[r2SCAN] Pd2Si (palladium silicide) (P-62m, No. 189), free-standing 1.25 nm thick (0001) film, 7 atomic layers, both faces Pd/Si-terminated and cut 1.75 Å above the next Pd/Si layer, 300 K, current along [1-100] (remark: not checked against measurements): ballistic conductance per width (Fermi level shifted by -0.2 eV) = 4.76 G₀/nm, ballistic conductance per width (Fermi level shifted by -0.1 eV) = 4.23 G₀/nm, ballistic conductance per width (Fermi level shifted by +0.1 eV) = 4.39 G₀/nm, ballistic conductance per width (Fermi level shifted by +0.2 eV) = 5.12 G₀/nm
[PBEsol on rescaled r²SCAN geometries] Ni2Al3 intermetallic (P-3m1, No. 164), free-standing 0.4 nm thick (11-20) film, 2 atomic layers, 300 K, current along [1-100] (remark: not checked against measurements): ballistic conductance per width = 6.08 G₀/nm, ballistic conductance per cross-sectional area = 1.18 ×10¹⁵ S/m², ratio to the bulk's ballistic conductance per area = 1.95, ratio to the bulk's conductivity (at the same constant relaxation time) = 1.29
[r2SCAN] Al3Sc (scandium trialuminide) (Pm-3m, No. 221), free-standing 1.3 nm thick (110) film, 9 atomic layers, both faces Al-terminated, with 4.2 Cl atoms/nm² adsorbed in an ordered layer on the top face, 300 K, current along [1-10] (remark: not checked against measurements): ballistic conductance per width = 8.13 G₀/nm, ballistic conductance per cross-sectional area = 0.484 ×10¹⁵ S/m², ratio to the bulk's ballistic conductance per area = 0.848, ratio to the bulk's conductivity (at the same constant relaxation time) = 0.508, ratio to the clean film's ballistic conductance (along the same crystal direction) = 1.12
[PBEsol + non-self-consistent spin-orbit coupling on rescaled r²SCAN geometries] AuAl2 (purple plague) (Fm-3m, No. 225), free-standing 3.12 nm thick (111) film, 27 atomic layers, both faces Al-terminated and cut 0.87 Å above the next Au layer, 300 K, current along [1-21] (remark: not checked against measurements): ballistic conductance per width (Fermi level shifted by -0.2 eV) = 22.2 G₀/nm, ballistic conductance per width (Fermi level shifted by -0.1 eV) = 21.1 G₀/nm, ballistic conductance per width (Fermi level shifted by +0.1 eV) = 22.0 G₀/nm, ballistic conductance per width (Fermi level shifted by +0.2 eV) = 19.4 G₀/nm
[RPBE on rescaled r²SCAN geometries] CuAl2 (copper dialuminide) (I4/mcm, No. 140), free-standing 0.57 nm thick (110) film, 5 atomic layers, both faces Al-terminated and cut 1.35 Å above the next Al layer, with 4.9 N atoms/nm² adsorbed in an ordered layer on the top face, 300 K, current along [001] (remark: not checked against measurements): ballistic conductance per width (Fermi level shifted by -0.2 eV) = 2.09 G₀/nm
[PBEsol] Co (cobalt) (P6_3/mmc, No. 194), free-standing 1.19 nm thick (0001) film, 6 atomic layers, with 9.6 N atoms/nm² adsorbed in an ordered layer on the top face, 300 K, current along [1-100] (remark: not checked against measurements): ballistic conductance per width (Fermi level shifted by -0.2 eV) = 15.4 G₀/nm, ballistic conductance per width (Fermi level shifted by -0.1 eV) = 15.8 G₀/nm, ballistic conductance per width (Fermi level shifted by +0.1 eV) = 16.1 G₀/nm, ballistic conductance per width (Fermi level shifted by +0.2 eV) = 16.2 G₀/nm
[PBEsol on rescaled r²SCAN geometries] Cu (copper) (Fm-3m, No. 225), free-standing 1.14 nm thick (110) film, 9 atomic layers, with 5.5 F atoms/nm² adsorbed in an ordered layer on the top face, 300 K, current along [001] (remark: not checked against measurements): ballistic conductance per width = 11.7 G₀/nm, ballistic conductance per cross-sectional area = 0.799 ×10¹⁵ S/m², ratio to the bulk's ballistic conductance per area = 0.715, ratio to the bulk's conductivity (at the same constant relaxation time) = 0.534, ratio to the clean film's ballistic conductance (along the same crystal direction) = 0.824
[PBEsol + non-self-consistent spin-orbit coupling on rescaled r²SCAN geometries] PtAl intermetallic (P2_13, No. 198), free-standing 3.9 nm thick (100) film, 32 atomic layers, both faces Al/Pt-terminated and cut 0.92 Å above the next Al/Pt layer, 300 K, current along the more conductive in-plane <100> axis (remark: not checked against measurements): ballistic conductance per width = 8.04 G₀/nm, ballistic conductance per cross-sectional area = 0.160 ×10¹⁵ S/m², ratio to the bulk's ballistic conductance per area = 0.810, ratio to the bulk's conductivity (at the same constant relaxation time) = 0.753
[RPBE on rescaled r²SCAN geometries] TaP (tantalum phosphide) (I4_1md, No. 109), free-standing 0.57 nm thick (001) film, 4 atomic layers, unlike faces with the top one Ta-terminated, with 9 H atoms/nm² adsorbed in an ordered layer on the top face, 300 K, current along the more conductive in-plane <100> axis (remark: not checked against measurements; the relaxation wasn't fully converged; functionals differ widely on its moments; another spin state competes): ballistic conductance per width (Fermi level shifted by -0.2 eV) = 4.54 G₀/nm, ballistic conductance per width (Fermi level shifted by -0.1 eV) = 5.05 G₀/nm, ballistic conductance per width (Fermi level shifted by +0.1 eV) = 3.94 G₀/nm, ballistic conductance per width (Fermi level shifted by +0.2 eV) = 3.10 G₀/nm
[RPBE on rescaled r²SCAN geometries] NiSi (nickel monosilicide) (Pnma, No. 62), free-standing 1.28 nm thick (100) film, 20 atomic layers, both faces Si-terminated and cut 0.87 Å above the next Ni layer, with 5.4 Cl atoms/nm² adsorbed in an ordered layer on the top face, 300 K, current along [001] (remark: not checked against measurements): ballistic conductance per width = 4.52 G₀/nm, ballistic conductance per cross-sectional area = 0.270 ×10¹⁵ S/m², ratio to the bulk's ballistic conductance per area = 0.550, ratio to the bulk's conductivity (at the same constant relaxation time) = 0.274, ratio to the clean film's ballistic conductance (along the same crystal direction) = 0.737
[PBEsol on rescaled r²SCAN geometries] Al3Zr (zirconium trialuminide) (I4/mmm, No. 139), free-standing 3.66 nm thick (001) film, D023 structure, 25 atomic layers, both faces Al-terminated and cut 2.14 Å above the next Al/Zr layer, 300 K, current along [110] (remark: not checked against measurements): ballistic conductance per width = 21.1 G₀/nm, ballistic conductance per cross-sectional area = 0.448 ×10¹⁵ S/m², ratio to the bulk's ballistic conductance per area = 1.03, ratio to the bulk's conductivity (at the same constant relaxation time) = 0.950
[RPBE on rescaled r²SCAN geometries] Cu2Al3 intermetallic (P-3m1, No. 164), free-standing 0.5 nm thick (0001) film, 5 atomic layers, both faces Al-terminated and cut 0.95 Å above the next Cu layer, 300 K, current along [1-100] (remark: not checked against measurements): ballistic conductance per width (Fermi level shifted by -0.2 eV) = 7.11 G₀/nm, ballistic conductance per width (Fermi level shifted by -0.1 eV) = 7.08 G₀/nm, ballistic conductance per width (Fermi level shifted by +0.1 eV) = 5.78 G₀/nm, ballistic conductance per width (Fermi level shifted by +0.2 eV) = 5.47 G₀/nm
[PBEsol + non-self-consistent spin-orbit coupling on rescaled r²SCAN geometries] Al3Ir intermetallic (P6_3/mmc, No. 194), free-standing 1.07 nm thick (11-20) film, 5 atomic layers, 300 K, current along [0001] (remark: not checked against measurements): ballistic conductance per width = 3.45 G₀/nm, ballistic conductance per cross-sectional area = 0.250 ×10¹⁵ S/m², ratio to the bulk's ballistic conductance per area = 0.662, ratio to the bulk's conductivity (at the same constant relaxation time) = 0.487
[RPBE on rescaled PBEsol geometries] Ni (nickel) (Fm-3m, No. 225), free-standing 1.8 nm thick (111) film, 9 atomic layers, 300 K, current along [10-1] (remark: not checked against measurements): ballistic conductance per width = 36.0 G₀/nm, ballistic conductance per cross-sectional area = 1.51 ×10¹⁵ S/m², ratio to the bulk's ballistic conductance per area = 0.867, ratio to the bulk's conductivity (at the same constant relaxation time) = 0.848, share of the ballistic conductance in the majority spin channel = 33 %
[RPBE on rescaled PBEsol geometries] Pt (platinum) (Fm-3m, No. 225), free-standing 0.68 nm thick (111) film, 3 atomic layers, with 7.5 O atoms/nm² adsorbed in an ordered layer on the top face, 300 K, current along [10-1] (remark: not checked against measurements): ballistic conductance per width (Fermi level shifted by -0.2 eV) = 10.7 G₀/nm, ballistic conductance per width (Fermi level shifted by -0.1 eV) = 8.42 G₀/nm, ballistic conductance per width (Fermi level shifted by +0.1 eV) = 9.36 G₀/nm, ballistic conductance per width (Fermi level shifted by +0.2 eV) = 8.77 G₀/nm
[PBEsol on rescaled r²SCAN geometries] Ti (titanium) (P6_3/mmc, No. 194), free-standing 0.45 nm thick (10-11) film, 4 atomic layers, both faces Ti-terminated and cut 0.37 Å above the next layer, 300 K, current along [1-210] (remark: not checked against measurements; very sensitive to the Fermi level): ballistic conductance per width (Fermi level shifted by -0.2 eV) = 2.07 G₀/nm, ballistic conductance per width (Fermi level shifted by -0.1 eV) = 1.20 G₀/nm, ballistic conductance per width (Fermi level shifted by +0.1 eV) = 3.04 G₀/nm, ballistic conductance per width (Fermi level shifted by +0.2 eV) = 5.77 G₀/nm